Relaxed structures from a DFT study of the reaction N-H* + N-Mg(C5H5)* → (N)2Mg* + CpH (later ligand exchange; following N-H* + MgCp2 → N-Mg(C5H5)* + CpH; the grafted Mg is bonded to one N and two NH2 of the surface) on β-Si3N4(0001) with 6.0 NH2 and 6.0 NH per nm²

They can include metastable forms, forms that only their symmetry keeps from distorting, and reference structures, such as a clean host or a free molecule. Many lattices were held, and may come from another functional. Learned potentials proposed many of the starting structures, and made any amorphous part.

A slab (43 H, 1 Mg, 69 N and 45 Si atoms), relaxed in r2SCAN+rVV10 with the first 60 atoms held:
158
Lattice="13.1581 0 0 -6.5791 11.3953 0 0 0 25" pbc="T T F"
H 10.907 0.976 6
H 6.859 1.361 6
H 1.971 1.461 6
H 4.328 4.775 6
H 0.28 5.159 6
H 8.55 5.26 6
H -2.251 8.573 6
H 6.859 8.958 6
H 1.971 9.058 6
H 4.546 1.866 6.36
H -0.657 2.727 6.36
H 9.268 3.005 6.359
H -2.033 5.664 6.36
H 5.922 6.525 6.36
H 2.69 6.803 6.359
H 4.546 9.463 6.36
H -0.657 10.323 6.36
H -3.89 10.602 6.359
N 8.772 0 7.197
Si 10.487 0.212 7.197
Si 7.731 1.378 7.197
Si 1.52 2.207 7.197
N -0.203 2.392 7.197
N 4.609 2.426 7.197
N 8.752 2.779 7.197
N 2.193 3.798 7.197
Si 3.908 4.011 7.197
Si 1.152 5.177 7.197
Si 8.099 6.006 7.197
N -1.97 6.225 7.197
N 6.376 6.19 7.197
N 2.173 6.577 7.197
N -4.386 7.597 7.197
Si -2.672 7.809 7.197
Si 7.731 8.975 7.197
Si 1.52 9.804 7.197
N -0.203 9.989 7.197
N 4.609 10.023 7.197
N -4.406 10.375 7.197
N 4.386 0 8.649
N 10.985 1.02 8.649
N 1.97 1.372 8.649
N 6.782 1.406 8.649
Si 5.059 1.591 8.649
Si -1.152 2.42 8.649
Si 9.251 3.586 8.649
N -2.193 3.798 8.649
N 4.406 4.818 8.649
N 0.203 5.205 8.649
N 8.549 5.171 8.649
Si -1.52 5.39 8.649
Si 5.427 6.218 8.649
Si 2.672 7.384 8.649
N 4.386 7.597 8.649
N -2.173 8.617 8.649
N 1.97 8.969 8.649
N 6.782 9.003 8.649
Si 5.059 9.188 8.649
Si -1.152 10.017 8.649
Si -3.908 11.183 8.649
N 8.773 0.008 10.135
Si 10.5 0.202 10.113
Si 7.736 1.395 10.105
Si 1.503 2.203 10.105
N -0.221 2.381 10.099
N 4.621 2.413 10.1
N 8.765 2.79 10.094
N 2.192 3.791 10.129
Si 3.91 3.995 10.096
Si 1.149 5.172 10.106
Si 8.099 6.009 10.098
N -1.956 6.212 10.099
N 6.372 6.197 10.083
N 2.178 6.566 10.061
N -4.382 7.604 10.138
Si -2.659 7.798 10.105
Si 7.735 8.994 10.104
Si 1.505 9.817 10.09
N -0.224 10.003 10.099
N 4.607 10.005 10.09
N -4.402 10.402 10.109
N 4.417 4.817 11.53
N 8.559 5.168 11.541
Si 5.431 6.203 11.531
Si 2.606 7.353 11.52
N 1.943 8.965 11.529
N 11.014 0.965 11.585
N 1.958 1.399 11.574
N 6.796 1.426 11.567
Si 5.073 1.615 11.581
Si -1.155 2.388 11.574
Si 9.27 3.592 11.552
N -2.174 3.792 11.646
N 0.238 5.236 11.572
Si -1.478 5.383 11.561
N -2.17 8.613 11.558
N 6.78 9.014 11.551
Si 5.053 9.214 11.576
Si -1.169 10.022 11.562
Si -3.925 11.212 11.581
N 4.379 0.02 11.688
N 4.378 7.585 11.669
N 8.789 2.712 12.939
N 6.458 6.191 12.896
N -2.016 6.256 12.933
N -0.157 10.012 12.95
Si 10.518 0.096 13.04
Si 7.751 1.358 13.016
Si 1.558 2.283 13.021
N -0.14 2.461 12.951
N 4.574 2.521 12.958
Si 3.901 4.107 13.016
Si 1.216 5.309 13.043
Si 8.15 5.993 13
N 2.235 6.634 12.975
Si -2.681 7.827 13.016
Si 7.703 8.94 13.008
Si 1.538 9.815 12.975
N 4.459 9.889 12.995
N -4.438 10.321 12.963
N 2.209 3.877 13.197
N -4.386 7.596 13.187
N 2.203 11.378 13.187
H 4.122 1.897 13.632
H 9.577 2.606 13.583
H -0.464 3.192 13.589
H -2.418 5.623 13.625
H 6.149 6.812 13.638
H -3.67 10.255 13.634
H -0.464 10.73 13.611
Mg 3.764 7.945 13.744
N 10.971 1.057 14.413
N 6.735 1.289 14.417
N 2.141 1.435 14.416
N 4.415 5.072 14.404
N 0.175 5.181 14.432
N 8.692 5.164 14.413
N -2.253 8.734 14.425
N 6.622 8.837 14.389
H 5.943 9.6 14.383
H 1.824 0.479 14.522
H 11.942 1.343 14.456
H 6.044 2.023 14.511
H 8.439 4.19 14.517
N 2.022 8.926 14.467
H -1.283 8.991 14.539
H 5.403 4.979 14.614
H -0.519 5.904 14.562
H 1.389 8.149 14.648
H 3.872 4.809 15.222
H 1.986 9.589 15.237
H 10.656 0.695 15.304
H 7.235 1.14 15.284
H 2.049 1.951 15.281
H 0.661 4.976 15.296
H 8.616 5.68 15.279
H -2.659 8.395 15.287
H 7.124 8.795 15.27

A slab (43 H, 1 Mg, 69 N and 45 Si atoms), relaxed in r2SCAN+rVV10 with the first 60 atoms held:
158
Lattice="13.1581 0 0 -6.5791 11.3953 0 0 0 25" pbc="T T F"
H 10.907 0.976 6
H 6.859 1.361 6
H 1.971 1.461 6
H 4.328 4.775 6
H 0.28 5.159 6
H 8.55 5.26 6
H -2.251 8.573 6
H 6.859 8.958 6
H 1.971 9.058 6
H 4.546 1.866 6.36
H -0.657 2.727 6.36
H 9.268 3.005 6.359
H -2.033 5.664 6.36
H 5.922 6.525 6.36
H 2.69 6.803 6.359
H 4.546 9.463 6.36
H -0.657 10.323 6.36
H -3.89 10.602 6.359
N 8.772 0 7.197
Si 10.487 0.212 7.197
Si 7.731 1.378 7.197
Si 1.52 2.207 7.197
N -0.203 2.392 7.197
N 4.609 2.426 7.197
N 8.752 2.779 7.197
N 2.193 3.798 7.197
Si 3.908 4.011 7.197
Si 1.152 5.177 7.197
Si 8.099 6.006 7.197
N -1.97 6.225 7.197
N 6.376 6.19 7.197
N 2.173 6.577 7.197
N -4.386 7.597 7.197
Si -2.672 7.809 7.197
Si 7.731 8.975 7.197
Si 1.52 9.804 7.197
N -0.203 9.989 7.197
N 4.609 10.023 7.197
N -4.406 10.375 7.197
N 4.386 0 8.649
N 10.985 1.02 8.649
N 1.97 1.372 8.649
N 6.782 1.406 8.649
Si 5.059 1.591 8.649
Si -1.152 2.42 8.649
Si 9.251 3.586 8.649
N -2.193 3.798 8.649
N 4.406 4.818 8.649
N 0.203 5.205 8.649
N 8.549 5.171 8.649
Si -1.52 5.39 8.649
Si 5.427 6.218 8.649
Si 2.672 7.384 8.649
N 4.386 7.597 8.649
N -2.173 8.617 8.649
N 1.97 8.969 8.649
N 6.782 9.003 8.649
Si 5.059 9.188 8.649
Si -1.152 10.017 8.649
Si -3.908 11.183 8.649
N 8.761 -0.001 10.12
Si 10.476 0.221 10.098
Si 7.73 1.387 10.103
Si 1.503 2.196 10.104
N -0.217 2.389 10.092
N 4.616 2.41 10.107
N 8.746 2.794 10.09
N 2.191 3.786 10.126
Si 3.907 3.997 10.1
Si 1.152 5.171 10.097
Si 8.094 6.005 10.102
N -1.958 6.218 10.091
N 6.358 6.203 10.105
N 2.197 6.568 10.09
N -4.374 7.593 10.127
Si -2.655 7.803 10.105
Si 7.751 8.976 10.084
Si 1.507 9.802 10.113
N -0.224 9.981 10.11
N 4.611 10.03 10.062
N -4.392 10.384 10.103
N 10.945 1.05 11.53
Si -1.175 2.411 11.547
N 0.194 5.177 11.534
N 8.562 5.18 11.546
Si -1.517 5.382 11.548
Si 2.648 7.382 11.549
N 6.788 8.957 11.51
Si 5.086 9.276 11.529
N 1.954 1.36 11.56
N 6.786 1.406 11.558
Si 5.07 1.587 11.579
Si 9.244 3.59 11.554
N 10.958 3.802 11.647
N 4.368 4.837 11.55
Si 5.414 6.217 11.561
N -2.176 8.606 11.571
N 1.98 8.968 11.551
Si -1.131 9.994 11.603
Si -3.922 11.173 11.586
N -2.194 11.382 11.717
N 4.387 7.636 11.756
N -0.17 2.403 12.933
N 8.738 2.728 12.941
N 6.424 6.15 12.932
N -2.025 6.252 12.934
N 2.145 6.51 12.929
N 4.676 10.112 12.9
Si 10.518 0.201 13.002
Si 7.743 1.333 13.006
Si 1.522 2.206 13.008
N 4.575 2.497 12.957
Si 3.858 4.053 13.008
Si 1.119 5.162 12.999
Si 8.114 5.97 13.02
Si -2.704 7.817 13.019
Si 7.662 8.899 12.983
N -0.099 9.964 12.987
N -4.487 10.291 12.97
N 2.165 3.8 13.147
Si 1.63 9.759 13.076
N 8.74 7.574 13.189
N 2.22 11.388 13.15
H 4.132 1.867 13.631
H 9.523 2.637 13.592
H -0.519 3.068 13.623
H -2.417 5.609 13.622
H -3.719 10.206 13.642
H -0.419 10.679 13.646
H 2.025 7.207 13.702
H 5.881 5.928 13.765
Mg 4.3 8.449 13.917
N 2.322 8.81 14.339
N 10.896 1.149 14.415
N 6.735 1.244 14.413
N 2.115 1.397 14.418
N 0.135 5.113 14.418
N 8.647 5.151 14.436
N -2.283 8.729 14.425
N 6.53 8.82 14.4
H 6.05 1.974 14.547
N 4.373 4.913 14.459
H -1.302 8.961 14.526
H 1.83 0.438 14.559
H 11.873 1.336 14.596
H 8.412 4.174 14.55
H -0.508 5.881 14.56
H 6.315 9.779 14.674
H 5.033 4.388 15.023
H 3.584 5.171 15.04
H 10.43 0.807 15.246
H 7.039 8.378 15.165
H 7.224 1.021 15.269
H 2.061 1.936 15.272
H 0.637 4.892 15.268
H 8.623 5.67 15.302
H -2.676 8.382 15.29
H 1.98 9.077 15.257

A slab (43 H, 1 Mg, 69 N and 45 Si atoms), relaxed in r2SCAN+rVV10 with the first 60 atoms held:
158
Lattice="13.1581 0 0 -6.5791 11.3953 0 0 0 25" pbc="T T F"
H 10.907 0.976 6
H 6.859 1.361 6
H 1.971 1.461 6
H 4.328 4.775 6
H 0.28 5.159 6
H 8.55 5.26 6
H -2.251 8.573 6
H 6.859 8.958 6
H 1.971 9.058 6
H 4.546 1.866 6.36
H -0.657 2.727 6.36
H 9.268 3.005 6.359
H -2.033 5.664 6.36
H 5.922 6.525 6.36
H 2.69 6.803 6.359
H 4.546 9.463 6.36
H -0.657 10.323 6.36
H -3.89 10.602 6.359
N 8.772 0 7.197
Si 10.487 0.212 7.197
Si 7.731 1.378 7.197
Si 1.52 2.207 7.197
N -0.203 2.392 7.197
N 4.609 2.426 7.197
N 8.752 2.779 7.197
N 2.193 3.798 7.197
Si 3.908 4.011 7.197
Si 1.152 5.177 7.197
Si 8.099 6.006 7.197
N -1.97 6.225 7.197
N 6.376 6.19 7.197
N 2.173 6.577 7.197
N -4.386 7.597 7.197
Si -2.672 7.809 7.197
Si 7.731 8.975 7.197
Si 1.52 9.804 7.197
N -0.203 9.989 7.197
N 4.609 10.023 7.197
N -4.406 10.375 7.197
N 4.386 0 8.649
N 10.985 1.02 8.649
N 1.97 1.372 8.649
N 6.782 1.406 8.649
Si 5.059 1.591 8.649
Si -1.152 2.42 8.649
Si 9.251 3.586 8.649
N -2.193 3.798 8.649
N 4.406 4.818 8.649
N 0.203 5.205 8.649
N 8.549 5.171 8.649
Si -1.52 5.39 8.649
Si 5.427 6.218 8.649
Si 2.672 7.384 8.649
N 4.386 7.597 8.649
N -2.173 8.617 8.649
N 1.97 8.969 8.649
N 6.782 9.003 8.649
Si 5.059 9.188 8.649
Si -1.152 10.017 8.649
Si -3.908 11.183 8.649
N 8.766 0 10.139
Si 10.489 0.204 10.092
Si 7.734 1.393 10.105
Si 1.507 2.203 10.106
N -0.216 2.406 10.096
N 4.607 2.401 10.099
N 8.752 2.8 10.1
N 2.189 3.797 10.137
Si 3.91 3.993 10.1
Si 1.153 5.187 10.103
Si 8.088 6.017 10.097
N -1.959 6.225 10.092
N 6.364 6.177 10.089
N 2.172 6.587 10.092
N -4.386 7.605 10.132
Si -2.667 7.81 10.106
Si 7.728 8.991 10.119
Si 1.506 9.801 10.102
N -0.22 9.987 10.107
N 4.608 10.019 10.054
N -4.398 10.391 10.103
N 10.943 1.082 11.522
Si -1.172 2.442 11.547
Si 9.246 3.626 11.548
Si 5.416 6.195 11.544
Si 2.676 7.391 11.547
Si 5.048 9.18 11.514
N 1.949 1.371 11.566
N 6.786 1.428 11.561
Si 5.061 1.575 11.565
N 4.408 4.787 11.556
N 0.21 5.236 11.563
N 8.535 5.196 11.556
Si -1.512 5.419 11.562
N 4.385 7.571 11.604
N -2.169 8.605 11.569
N 1.958 8.962 11.554
N 6.771 9.003 11.558
Si -1.136 9.991 11.591
Si -3.925 11.177 11.584
N -2.195 3.833 11.656
N -2.189 11.375 11.695
N 4.445 10.05 12.759
Si 10.477 0.19 12.922
N 4.544 2.441 12.95
N 8.727 2.769 12.937
N 6.402 6.2 12.941
N -2.042 6.278 12.945
Si 7.709 1.4 13.022
Si 1.515 2.207 13.021
N -0.189 2.412 12.952
Si 3.883 4.014 13.012
Si 1.14 5.174 13.021
Si 8.1 6.028 13.014
N 2.19 6.534 12.958
Si -2.732 7.848 13.025
Si 1.639 9.84 13.008
N -0.086 9.98 12.978
N -4.466 10.319 12.965
Si 7.609 8.973 13.093
N 8.771 0.065 13.179
N 2.175 3.8 13.181
N 8.729 7.62 13.197
H 4.1 1.806 13.616
H -0.505 3.113 13.626
H -2.446 5.632 13.622
H 2.996 6.383 13.573
H 6.095 6.937 13.586
H -0.427 10.68 13.642
H 9.355 2.933 13.715
H -3.712 10.265 13.651
N 6.722 1.328 14.437
N 2.066 1.381 14.436
N 4.321 4.936 14.415
N 0.125 5.107 14.422
N 8.64 5.187 14.444
H 2.137 8.052 14.438
N -2.274 8.756 14.422
H 12.059 0.939 14.502
H 5.302 5.173 14.5
H -0.539 5.863 14.532
N 6.566 8.903 14.468
N 2.316 9.059 14.496
H 1.76 0.423 14.552
N 11.112 0.56 14.555
H 6.009 2.034 14.556
H 8.158 4.319 14.645
H -1.29 8.946 14.556
Mg 4.71 9.623 14.602
H 10.563 1.198 15.123
H 7.099 8.479 15.224
H 7.206 1.118 15.299
H 1.968 1.911 15.292
H 3.948 4.564 15.28
H 0.629 4.932 15.282
H 8.612 5.791 15.257
H -2.731 8.483 15.281
H 1.769 9.398 15.288
